DFT results

BLYP predicts that tetragonal Rb4KAgTe2H2 (I4/mmm) (remark: doubtful: the cell and its end members may not have kept one structure) has an energy of mixing from Rb2KTeH and Rb2AgTeH in the P4/mmm structure of -20.86 meV/atom.